DFT results

MoVS2Se2 (P-6m2), Cl substituting for S, 25% Cl / DFT-r2SCAN / density of states within about 0.4 eV of the Fermi energy 0.187 states/eV per atom / spin polarisation of the electronic states near the Fermi level -25.79 % / net μ_spin per cell 0.868 μB / highest spin magnetic moment among all atomic sites 0.879 μB
SrAuSi3 (I4mm), Al substituting for Si (5-fold site), 1 in 15 / DFT-r2SCAN / density of states within about 0.4 eV of the Fermi energy 0.263 states/eV per atom
pyrite copper ditelluride, neutral Cu-on-Te antisite (Cu_Te), 24-atom cell / optB88-vdW / density of states within about 0.4 eV of the Fermi energy 0.544 states/eV per atom
Sc2BC2 (#69) / DFT (LDA) / density of states within about 0.4 eV of the Fermi energy 0.371 states/eV per atom
V2TaMoC4 (#12), neutral Mo-site vacancy (v_Mo), 32-atom cell / DFT-PBE / density of states within about 0.4 eV of the Fermi energy 0.430 states/eV per atom
PbCdS2 (P4/mmm) / DFT-r2SCAN / density of states within about 0.4 eV of the Fermi energy 0.106 states/eV per atom
Co2Ni3Cu (#8) / DFT-PBE / density of states within about 0.4 eV of the Fermi energy 1.126 states/eV per atom / spin polarisation of the electronic states near the Fermi level -68.12 % / highest spin magnetic moment among all atomic sites 1.753 μB / energy relative to the composition-weighted average of Co5Cu and Ni5Cu in their Cm forms -17.56 meV/atom
TiPt2Se6 (#164), neutral Ti-site vacancy (V_Ti), 36-atom cell / optB88-vdW / density of states within about 0.4 eV of the Fermi energy 0.299 states/eV per atom
ferrite (elemental iron) / DFT-PBEsol / density of states within about 0.4 eV of the Fermi energy 0.932 states/eV per atom / spin polarisation of the electronic states near the Fermi level 34.89 % / highest spin magnetic moment among all atomic sites 2.088 μB; vs experimental value: ordered moment = 2.22 μB (bcc, for Fe, polarised neutron diffraction)
beta-ThNi2P2 / DFT-r2SCAN / density of states within about 0.4 eV of the Fermi energy 0.394 states/eV per atom
TaSi4C5 (#156), neutral C-on-Si antisite (C_Si) (site 3 of 4), 40-atom cell / DFT-r2SCAN / density of states within about 0.4 eV of the Fermi energy 0.169 states/eV per atom
C54 titanium digermanide (#70), Zn substitutional on Ge (Zn_Ge), 1 in 24 / DFT-PBEsol / density of states within about 0.4 eV of the Fermi energy 0.418 states/eV per atom
Nb2VCN2 (#139), neutral C-site vacancy (v_C), 30-atom cell / DFT-r2SCAN / density of states within about 0.4 eV of the Fermi energy 0.384 states/eV per atom
CrFe4B2Si (#140) / DFT-PBE / density of states within about 0.4 eV of the Fermi energy 0.915 states/eV per atom / spin polarisation of the electronic states near the Fermi level -16.05 % / highest spin magnetic moment among all atomic sites 1.406 μB
Hf4C3N (Cmmm), S substituting for N, 1 in 4 / DFT-PBEsol / density of states within about 0.4 eV of the Fermi energy 0.200 states/eV per atom
Mn3Co3Ge2 (Amm2), Zn substituting for Ge (site 2 of 2), 25% Zn / DFT-PBEsol / density of states within about 0.4 eV of the Fermi energy 1.188 states/eV per atom / spin polarisation of the electronic states near the Fermi level -16.56 % / net μ_spin per cell 18.51 μB / highest spin magnetic moment among all atomic sites 1.987 μB
MnFe (Pm-3m), Zn substituting for Mn, 12.5% Zn / DFT (LDA) / density of states within about 0.4 eV of the Fermi energy 1.516 states/eV per atom / spin polarisation of the electronic states near the Fermi level 46.56 % / net μ_spin per cell 19.2 μB / highest spin magnetic moment among all atomic sites 1.558 μB
ordered TiSi0.75Ge0.25 (#69) / DFT-PBEsol / density of states within about 0.4 eV of the Fermi energy 0.612 states/eV per atom
InGa2SbBi2 (#156), Si substitutional on Ga (Si_Ga) (next to 4 Bi), 1 in 8 / DFT-PBEsol / density of states within about 0.4 eV of the Fermi energy 0.155 states/eV per atom
tungsten digermanide (WGe2) (#139), neutral W-site vacancy (V_W), 48-atom cell / DFT-PBEsol / density of states within about 0.4 eV of the Fermi energy 0.225 states/eV per atom
NbW2MoS8 (#187), neutral W-site vacancy (V_W), 36-atom cell / GFN1-xTB (tight binding) / density of states within about 0.4 eV of the Fermi energy 0.298 states/eV per atom
PbCdSnTe3 (P3m1) / DFT-PBEsol / density of states within about 0.4 eV of the Fermi energy 0.216 states/eV per atom
Y-123 (YBa2Cu3O7), Cl substitutional on O (Cl_O) (site 3 of 4), 14.3% Cl / SCAN (remark: doubtful) / density of states within about 0.4 eV of the Fermi energy 0.321 states/eV per atom
Ti6CN5 (P2/m), Mo substituting for Ti (site 2 of 4), 1 in 12 / DFT-PBE / density of states within about 0.4 eV of the Fermi energy 0.396 states/eV per atom